Simulation summary

NiBr2 (R-3m), sheet, 1 layer; rVV10; cleavage energy: 0.29 J/m2